DFT results

According to optB88-vdW//rev-vdW-DF2, the dissociation step Mo(PF<sub>3</sub>)<sub>6</sub>(ad) → Mo(PF<sub>3</sub>)<sub>5</sub>(ad) + PF<sub>3</sub>(ad) on Mo(110) precovered with 1.7 × 10¹⁴ PF<sub>3</sub>/cm² (1.75 nm² cell) (remark: the same calculation in rev-vdW-DF2 missed its lab check on clean surfaces' barriers; a lower path, on which other bonds change too, may exist; only an estimate, as no saddle converged; the clean surface's value is doubtful) has a ΔΔE_TS (covered − clean, each vs. gas phase) of 0.02 eV.
At the rev-vdW-DF2 level, the reaction TiCpCl3* → TiCpCl2* + Cl* on Al-terminated γ-TiAl(110) precovered with 3.7 CH3CH(CH2)CH3 per nm² (1.37 nm² cell) (remark: this method missed its lab check on clean surfaces' barriers; the barrier may be too high, as the path starts above the reactants' lowest state; the surface itself rearranges; the layer rearranges into a higher form than its reference, and a lower one may exist; may include a further rebuilding of the surface; it binds differently on the clean surface; the clean surface's value is doubtful) shows a ΔΔE_TS (covered − clean, each vs. gas phase) of 1.02 eV.
At the rev-vdW-DF2 level, the transfer of one chlorine atom from AlCl₃* to the surface, leaving AlCl₂*, on CoAl(110) (Al/Co-terminated, 3.3 preadsorbed CH₂CHCH₂/nm²) (simulation cell of 0.91 nm² in the surface plane) (remark: this method missed its lab check on clean surfaces' barriers; the barrier may be too high, as the path starts above the reactants' lowest state; the saddle has no imaginary mode on a rigid slab; the layer rearranges into a higher form than its reference, and a lower one may exist; the clean surface's value is doubtful) shows a ΔΔE_TS (covered − clean, each vs. gas phase) of -0.05 eV.
According to r²SCAN+rVV10//rev-vdW-DF2, the reaction HI* → H* + I* on Ru(0001) precovered with 1.3 hfac per nm² (1.59 nm² cell, hfac: hexafluoroacetylacetonate) (remark: the same calculation in rev-vdW-DF2 missed its lab check on clean surfaces' barriers; the clean surface's value is doubtful; the saddle is mainly another motion than the bond's breaking; the clean surface's cell may differ in width) has a ΔΔE_TS (covered − clean, each vs. gas phase) of -0.18 eV.